Simulation summary

crystal	space group	case	method	remark	result
amorphous InGaZnO4	-	Ga atom (bonded to 4 O; 3.71 Å from the defect) at an O vacancy holding two H (charge +2; as one H on metal and a hydroxyl; the missing O was bonded to 2 In, 1 Ga and 1 Zn; nearest metals Ga at 2.0 Å, In at 2.2 Å, Zn at 2.5 Å, In at 2.5 Å and Zn at 3.2 Å)	r2SCAN meta-GGA	not checked against measurements; a learned potential made the glass; without the cell's charged background, about 0.2 eV higher per unit of positive charge; with the core hole its sign may differ	initial-state Ga 1s core-level binding energy shift relative to the Ga average in the defect-free film 0.06 eV; initial-state gallium 1s core-electron binding energy minus that of the same atom without the defect 0.10 eV
hexagonal Ru (ruthenium metal)	P6_3/mmc	solute element Mo at the (0001)-oriented free surface, unreconstructed vicinal (01-19), alternating A/B steps, avg. terrace width 10.5 Å, substitution site: top-layer Ru at base of close-packed A step (square microfacet), 1 Mo/8.1 Å of step	RPBE on rescaled PBEsol geometries	-	local magnetic moment on Mo 0.0 Bohr magnetons
HCl-dosed hydroxylated m-HfO2(001), 7.6 bridging OH/nm² before dosing and 7.6 HCl/nm² adsorbed	-	lateral cell area of 1.05 nm²	rev-vdW-DF2//r2SCAN+rVV10	-	vacuum level offset between the modified and unmodified surfaces (modified minus unmodified), referenced to the bulk-like region of the slab 1.23 eV
clean Si(111)-2×2 with adatoms	-	reaction SiH3Cl(g) → SiH3* + Cl* (dissociative adsorption; SiH3 goes to the Si rest atom and Cl to the Si adatom) at an adatom and the nearest rest atom (bare Si and bare Si), periodic cell with a 1.54 nm² cross section	r2SCAN+rVV10	so low a frequency is only rough	lower limit of the transition-state imaginary vibrational frequency 86 1/cm